DFT results

Task: estimate the HSE result for vanadium monoxide [Pbcm].
Answer: computed bandgap energy 3.31 eV

Q: What does r²SCAN give for CuPt2ScO6 [P-1]?
A: The computed bandgap energy is 0.62 eV.

Task: estimate the HSE result for C3HBN [P-3m1].
Answer: computed bandgap energy 0.06 eV

Task: estimate the HSE result for FeIrO3 [P6_3/mmc].
Answer: computed bandgap energy 1.13 eV

Q: What does r²SCAN give for TlBiSnO6 [P312]?
A: The computed bandgap energy is 0.00 eV.

Q: What does r2SCAN+rVV10 give for Rb2Mg3GeP4 [C222]?
A: The computed bandgap energy is 1.17 eV.

Task: estimate the r²SCAN result for Ni3Pd13Te2 [P321].
Answer: computed bandgap energy 0.00 eV

Task: estimate the r²SCAN result for Ga5Si [R-3m].
Answer: computed bandgap energy 0.00 eV